Computed values

Formula, Space group, Method, Result
TiV2C2, R-3m, r²SCAN, magnetic moment per atom 0.00 μ_B/atom
ordered Mg0.625Zn0.375O, P4/mmm, "r²SCAN, at 300 K with vibrations", equilibrium volume at 300 K (r2SCAN + phonons) 9.61 Å³/atom
ordered Mg0.5Cd0.5Te, I-42d, G0W0@r²SCAN (with r²SCAN's spin-orbit coupling added), "theoretical direct QP gap (G₀W₀+SOC) 2.69 eV; theoretical Eg,dir − Eg (G0W0+SOC) 0.00 eV"
MgHfPtZn, F-43m, HSE, "theoretical smallest direct band-gap energy Eg,dir 1.14 eV; theoretical electronic band gap Eg with SOC included 0.59 eV"